DFT results

According to HSE06 hybrid DFT, a neutral Ga vacancy (site 2 of 3) in Sc4InGa3N8 (P3m1) (48-atom cell) has a total spin magnetic moment of the cell of 3 μB and a maximum local spin moment of 0.542 μB.

At the r2SCAN meta-GGA level, a neutral Cd vacancy in Yb5Cu2Cd (I4/mcm) (32-atom cell, from the pure elements) shows a defect formation enthalpy ΔH_f of 1.63 eV.

According to DFT (PBEsol), the (110) face of tetragonal Cr₄Al (I4/m) (film thickness 18.1 Å) has an average nearest-neighbour interatomic distance of 2.380 Å, a film thickness t from the outermost nuclear positions of 17.06 Å and a closest atom–atom distance of 2.116 Å.

According to r2SCAN+rVV10+SOC, a neutral Ta self-interstitial in monoclinic TaNb₂MoS₈ (Cm) (24-site supercell, all Δμ = 0 relative to the elemental phases) (remark: doubtful: it includes the strain energy of another functional's geometry) has a defect formation enthalpy ΔH_f of -2.52 eV.

At the r2SCAN meta-GGA level, a neutral As vacancy (site 5 of 6) in GaAlAs2 (P3m1) (48-atom cell, from the pure elements) (remark: doubtful) shows a defect formation enthalpy ΔH_f of 4.38 eV.

According to HSE06 hybrid DFT, trigonal Ta₅WAl₂C₄ (P3̄m1) has an electronic density of states near the Fermi level (within about 0.4 eV) of 0.249 states/eV per atom.

According to r2SCAN meta-GGA, Sb replacing Te (4-fold site) in orthorhombic Tl₂SnTe₅ (Fmmm) (1 in every 20 substituted) has a cell length a of 12.03 Å, a lattice parameter b of 12.10 Å, a cell parameter along the c axis of 15.27 Å, an average bond length at the dopant site (4 nearest neighbors) of 3.018 Å and a ΔV_atom/V_atom of 0.038 %.

According to r2SCAN meta-GGA, Sn replacing Si in hexagonal BeHfSi (P6₃/mmc) (1 in every 24 substituted) has a cell length a of 3.713 Å, a cell parameter along the c axis of 7.114 Å, an average bond length at the dopant site (3 nearest neighbors) of 2.269 Å and a ΔV_atom/V_atom of 1.022 %.

According to r2SCAN meta-GGA, orthorhombic ordered Cs₀.₅K₀.₅S (Imm2) has a bulk modulus B_0 of 13 GPa.

At the r2SCAN meta-GGA level, a (101̄0)-oriented film of RhIn₂ (~13 Å thick) shows a WF of 4.25 eV.

At the PET-MAD-S 1.6 (machine-learned potential) level, Au4Cu (I4/mmm) (remark: without LO-TO splitting) shows a top zone-centre optical mode of 181 1/cm.

At the HSE06 hybrid DFT level, the (110) face of tetragonal MgMo₄Ir₅ (P4/mmm) (film thickness 3.9 Å) (remark: doubtful: it includes the strain energy of another functional's geometry) shows an E_surf of 3.05 J m⁻².

According to WC, orthorhombic TiMoAuAl (Pmmm) has an electronic density of states near the Fermi level (within about 0.4 eV) of 0.652 states/eV per atom.

According to PET-OMat-S (machine-learned potential), a neutral missing Sr atom in tetragonal SrRh₄Si₃ (P4/mmm) (32-site supercell, all Δμ = 0 relative to the elemental phases) has a defect formation enthalpy ΔH_f of 3.24 eV.

According to DFT-LDA, a (010)-oriented film of Sr₂Zn₃O₅ (roughly 8 angstroms thick, using the ordered phase's crystallographic axes, outermost zinc atoms replaced by mercury) has a computed E_g^dir of 0.810 eV.

According to DFT-LDA, Ge replacing Sn (site 2 of 3) in tetragonal ordered Sn₀.₄Si₀.₆ (I4̄m2) (1 in every 12 substituted) (remark: doubtful: it includes the strain energy of another functional's geometry) has a substitution energy of -0.21 eV.